HSE06 on r2SCAN geometries gives an In atom (bonded to 6 O; to 5 O without the defect; 2.91 Å from the defect) at interstitial H (charge -1; as a hydroxyl; nearest metals Zn at 2.1 Å, Ga at 2.3 Å, Ga at 2.5 Å, In at 2.9 Å and In at 3.2 Å) in amorphous InGaZnO4 (cooled at 270 K/ps) (remark: such values missed their lab check, which had only other elements; a learned potential made the glass; metals trap two of the electrons, and in HSE06 such forms are almost never as stable as charge +1; includes a lasting rearrangement of the glass) a ¹¹⁵In NMR quadrupolar coupling parameter C_Q of 156 MHz.